Simulation summary

r2SCAN ΔSCF on r2SCAN+rVV10 geometries predicts that a C atom (bonded to 3 H and C; C-C 1.52 Å) of intact adsorbed SiMe3(NEt2) on Ru(0001), with a quarter layer of O in hcp hollows (2×2) (coverage 0.99 per nm²) (remark: not checked against measurements; the hole is probably overscreened in this small cell) has a core-level C 1s binding-energy shift (relative to C bonded to 3 H and C in gaseous SiMe3(NEt2), after adding the adsorbate-free surface's work function) of -0.07 eV and a final-state (screening) part of the C 1s shift (relative to C bonded to 3 H and C in gaseous SiMe3(NEt2), after adding the adsorbate-free surface's work function) of -1.22 eV.
PBEsol ΔSCF on r2SCAN+rVV10 geometries gives a C atom (bonded to H, N and 2 C; one of 2 alike) of intact adsorbed SiH3(NiPr2) on amorphous HfO2 with 6.7 OH per nm² (coverage 0.84 per nm²) (remark: not checked against measurements; one small patch, and a learned potential made the glass) a core-level C 1s binding-energy shift (relative to C bonded to H, N and 2 C in gaseous SiH3(NiPr2)) of -0.94 eV.
PBEsol ΔSCF on r2SCAN+rVV10 geometries predicts that a C atom (bonded to 4 Si of the surface) of reacted CF (split into C (on Si) and F (on Si)) on CoSi2(111) without adsorbates, its outer trilayer consisting of one Co plane between two Si planes (coverage 0.91 per nm²) (remark: not checked against measurements; other products may be lower) has a core-level C 1s binding-energy shift (relative to C bonded to 4 H in gaseous CH4, after adding the adsorbate-free surface's work function) of -2.71 eV.
r2SCAN ΔSCF on r2SCAN+rVV10 geometries gives a C atom (in C4F6; bonded to F and 2 C, and to Si of the surface) of reacted hexafluorobutadiene (inserted into a surface Si-O bond) on dehydrated amorphous SiO2 with strained, exposed Si sites and 1.4 free OH/nm² (coverage 0.69 per nm²) (remark: not checked against measurements; one small patch, and a learned potential made the glass; the surface is metastable, as it has a lower form; other products may be lower) a core-level C 1s binding-energy shift (relative to C bonded to 2 C and F in gaseous C4F6) of -0.85 eV, an initial-state part of the C 1s shift (relative to C bonded to 2 C and F in gaseous C4F6) of 0.21 eV and a final-state (screening) part of the C 1s shift (relative to C bonded to 2 C and F in gaseous C4F6) of -1.06 eV.
PBEsol ΔSCF on r2SCAN+rVV10 geometries gives a C atom (in C3H7O; bonded to H, O and 2 C) of reacted acetone (turned into C3H7O (with H from the slab, on Si)) on (2×1)-reconstructed Si(100) surface with each dimer atom capped by one H (coverage 0.85 per nm²) (remark: not checked against measurements; other products may be lower) a core-level C 1s binding-energy shift (relative to C bonded to O and 2 C in gaseous acetone) of -2.77 eV.
RPBE ΔSCF on r2SCAN+rVV10 geometries predicts that a C atom (bonded to H, C and N, and to Si of the surface) of intact adsorbed pyridine on bare C54-phase TiSi2(001) (coverage 0.64 per nm²) (remark: not checked against measurements; the thin slab distorts; the surface is metastable, as it has a lower form) has a core-level C 1s binding-energy shift (relative to C bonded to H, N and C in gaseous pyridine, after adding the adsorbate-free surface's work function) of -2.61 eV.
PBEsol ΔSCF on r2SCAN+rVV10 geometries gives a C atom (bonded to 3 H and C; one of 3 alike) of intact adsorbed AlEt3 on InGaZnO4 (amorphous, 6.9 surface OH per nm²) (coverage 0.86 per nm²) (remark: not checked against measurements; one small patch, and a learned potential made the glass; the surface is metastable, as it has a lower form; at best metastable, as a reacted form is lower) a core-level C 1s binding-energy shift (relative to C bonded to 3 H and C in gaseous AlEt3) of -1.36 eV.
PBEsol ΔSCF on r2SCAN+rVV10 geometries gives a C atom (bonded to 2 H, O and C; one of 4 alike) of intact adsorbed Hf(OEt)4 on (0001) face of beta-Si3N4 bearing 6.0 NH2 and 6.0 NH species per square nanometre (coverage 0.67 per nm²) (remark: not checked against measurements) a core-level C 1s binding-energy shift (relative to C bonded to 2 H, O and C in gaseous Hf(OEt)4) of -1.49 eV.
PBEsol ΔSCF on r2SCAN+rVV10 geometries gives a C atom (bonded to 3 H and N) of intact adsorbed MeNH2 on Al2O3 (amorphous, 7.2 surface OH per nm²) (coverage 0.90 per nm²) (remark: not checked against measurements; one small patch, and a learned potential made the glass; the surface is metastable, as it has a lower form) a core-level C 1s binding-energy shift (relative to C bonded to 3 H and N in gaseous MeNH2) of 0.08 eV.
r2SCAN ΔSCF on r2SCAN+rVV10 geometries predicts that a C atom (in C2H5; bonded to 2 H and C, and to Ir of the surface) of reacted ZnEt2 (split into C2H5Zn (on Ir) and C2H5 (on Ir)) on Ir(111) (clean surface) (coverage 0.98 per nm²) (remark: not checked against measurements; other products may be lower) has a core-level C 1s binding-energy shift (relative to C bonded to 2 H, C and Zn in gaseous ZnEt2, after adding the adsorbate-free surface's work function) of -1.05 eV, an initial-state part of the C 1s shift (relative to C bonded to 2 H, C and Zn in gaseous ZnEt2, after adding the adsorbate-free surface's work function) of 1.70 eV and a final-state (screening) part of the C 1s shift (relative to C bonded to 2 H, C and Zn in gaseous ZnEt2, after adding the adsorbate-free surface's work function) of -2.75 eV.
RPBE ΔSCF on r2SCAN+rVV10 geometries gives a C atom (in C4F6; bonded to 2 F and 2 C; one of 2 alike) of reacted octafluorocyclobutane (split into C4F6 (on Ta) and 2 × F (on Ta)) on bare cubic TaN(100), distorted (coverage 0.65 per nm²) (remark: not checked against measurements; the thin slab distorts; the surface is metastable, as it has a lower form; the slab is probably too thin, so it may be 0.4 eV off; other products may be lower) a core-level C 1s binding-energy shift (relative to C bonded to 2 F and 2 C in gaseous C4F8, after adding the adsorbate-free surface's work function) of -2.93 eV.
r2SCAN ΔSCF on r2SCAN+rVV10 geometries gives a C atom (in C6H18HfN3; bonded to 3 H and N; C-N 1.47 Å; one of 5 alike) of the adsorbed product of the step Hf(NMe2)4 → Hf(NMe2)3* + NMe2* on bare Mo(110) (coverage 0.89 per nm²) (remark: not checked against measurements; the product may have lower forms) a core-level C 1s binding-energy shift (relative to C bonded to 3 H and N in gaseous Hf(NMe2)4, after adding the adsorbate-free surface's work function) of -0.71 eV, an initial-state part of the C 1s shift (relative to C bonded to 3 H and N in gaseous Hf(NMe2)4, after adding the adsorbate-free surface's work function) of 1.84 eV and a final-state (screening) part of the C 1s shift (relative to C bonded to 3 H and N in gaseous Hf(NMe2)4, after adding the adsorbate-free surface's work function) of -2.55 eV.
r2SCAN ΔSCF on HSE06 geometries gives a C atom (bonded to 3 Si at 1.79 to 1.80 Å; 0.0 Å from the defect's centre; 0.8 Å into the 4H-SiC from the interface at the C face (000-1) of 4H-SiC) at a C dangling bond (backed by three Si) (charge -1; 0.8 Å into the 4H-SiC from the interface at the C face (000-1) of 4H-SiC) in a stack of SiO2 on 4H-SiC(0001) and (000-1) (model 2) (remark: atoms' shifts narrowly missed their lab check; one small model of the interface) a core-level C 1s binding-energy shift (relative to the same atom without the defect) of -2.29 eV.
PBEsol ΔSCF on r2SCAN+rVV10 geometries gives a C atom (bonded to 2 H, and to 3 Cu of the surface) of intact adsorbed CH2 on Cu(111) (clean surface) (coverage 1.14 per nm²) (remark: not checked against measurements) a core-level C 1s binding-energy shift (relative to C bonded to 4 H in gaseous CH4, after adding the adsorbate-free surface's work function) of -3.06 eV.
PBEsol ΔSCF on r2SCAN+rVV10 geometries gives a C atom (in C6H19N2Si, which has no bond to the surface; bonded to 3 H and Si; C-Si 1.86 Å) of reacted SiMe2(NMe2)2 (turned into C6H19N2Si (with H from the slab, with no bond to the surface)) on hydroxyl-covered anatase TiO2(001) with a terminal OH density of 4.7 × 10¹⁴ cm⁻² (coverage 0.78 per nm²) (remark: not checked against measurements; the real surface's full reconstruction is left out; other products may be lower) a core-level C 1s binding-energy shift (relative to C bonded to 3 H and Si in gaseous SiMe2(NMe2)2) of 1.37 eV.
RPBE ΔSCF on r2SCAN+rVV10 geometries gives a C atom (bonded to 3 H and O) of intact adsorbed MeOH on clean TiN(100) slab (coverage 0.86 per nm²) (remark: not checked against measurements) a core-level C 1s binding-energy shift (relative to C bonded to 3 H and O in gaseous MeOH, after adding the adsorbate-free surface's work function) of -2.12 eV.